DFT results

Ca1 Cu2 Sn2 (P4/nmm, No. 129)
functional: DFT-HSE06
remark: doubtful: it includes the strain energy of another functional's geometry
heat of formation: -0.3 eV/atom

Mn1 Pd1 Pt3 (Imm2, No. 44)
functional: r²SCAN-L
remark: not the ground state; doubtful: it includes the strain energy of another functional's geometry
heat of formation: -0.2 eV/atom

GaAlPAs (Pmm2)
functional: PET-OMat-S (machine-learned potential)
heat of formation: -0.5 eV/atom

Ce2 H2 S1 Te1 (P-3m1, No. 164)
functional: DFT-PBEsol
heat of formation: -1.3 eV/atom

LaY3Ag2 (P4/mmm)
functional: DFT-HSE06
heat of formation: -0.2 eV/atom

SrMgGa4 (P-6m2)
functional: DFT-r2SCAN
heat of formation: -0.4 eV/atom

Ag1 Cu3 In5 (I-4m2, No. 119)
functional: MS2
heat of formation: 0.0 eV/atom

Bi1 Li1 O2 (P4/nmm, No. 129)
functional: DFT (LDA)
remark: doubtful: it includes the strain energy of another functional's geometry
heat of formation: -1.7 eV/atom